Calculated properties

Sc$_{2}$TaNbO$_{8}$ (space group P2) by GGA-PBEsol -> mean electron mass 1.92 m_e
BaSr3Zr2O8 (space group Amm2) by GGA-PBEsol (remark: doubtful) -> mean electron mass 0.52 m_e
ordered Mg$_{0.5}$Zn$_{0.5}$I$_{2}$ (space group P2/m), two-dimensional (2D) nanosheet, layer count 2 by rev-vdW-DF2 -> mean electron mass 0.38 m_e
Hg2Al3InSe8 (space group C2) by GGA-PBEsol -> mean electron mass 0.14 m_e
Hf$_{2}$ZrTiO$_{8}$ (space group C222) by GLLB-SC (remark: doubtful) -> mean electron mass 1.28 m_e
SnGeSiN4 (space group P21/m) by GGA-PBE -> mean electron mass 0.30 m_e
YTaBr$_{8}$ (space group P2) by DFT-LDA -> mean electron mass 1.36 m_e
SnSiGe$_{2}$O$_{8}$ (space group P-1) by TPSS -> mean electron mass 0.23 m_e
In$_{2}$Ga$_{3}$AlAs$_{5}$P (space group P1) by GGA-PBE -> mean electron mass 0.02 m_e
Sn$_{3}$Ge$_{5}$S$_{3}$Se$_{5}$ (space group Pm), two-dimensional (2D) nanosheet, layer count 2 by DFT-LDA -> mean electron mass 0.24 m_e
BaYbPBr (space group R3m) by GGA-PBE -> mean electron mass 0.48 m_e
Hf2ZrS6 (space group C2/m), sheet, 2 layers by GGA-PBE (remark: doubtful) -> mean electron mass 0.45 m_e
Zr$_{2}$SnPtS$_{8}$ (space group C2/m), two-dimensional (2D) nanosheet, 1L nanosheet by PBE+D3(BJ) -> mean electron mass 0.43 m_e
BiSbSeTe$_{2}$ (space group R3m), two-dimensional (2D) nanosheet, layer count 3 by PBE+D3(BJ) (remark: doubtful: the gap is so narrow that the bands may be inverted) -> mean electron mass 0.08 m_e
ordered Sc$_{0.6}$Al$_{0.4}$N (space group Immm) by GGA-PBE -> mean electron mass 0.33 m_e
Cd$_{8}$Te$_{6}$SeS (space group F-43m) by GGA-PBE -> mean electron mass 0.05 m_e
α-molybdenum(VI) oxide (space group Pnma), two-dimensional (2D) nanosheet, layer count 2 by GGA-PBEsol -> mean electron mass 0.59 m_e
Li4BaN2 (space group I41/amd) by GGA-PBE -> mean electron mass 0.31 m_e
InGaSeTe (space group Cm), two-dimensional (2D) nanosheet, 1L nanosheet by PBE+D3(BJ) -> mean electron mass 0.19 m_e
ZnHfO3 (space group R3c) by PW91 -> mean electron mass 0.40 m_e
Cd$_{6}$Mg$_{5}$HgS$_{6}$Te$_{6}$ (space group P31m) by r2SCAN meta-GGA -> mean electron mass 0.20 m_e
B$_{6}$P$_{5}$N (space group P31m) by r2SCAN+D4 -> mean electron mass 0.32 m_e
LaSeBr (space group Pnma) by GGA-PBE -> mean electron mass 1.32 m_e
MgCd2Zn3O6 (space group Cm) by GGA-PBEsol -> mean electron mass 0.12 m_e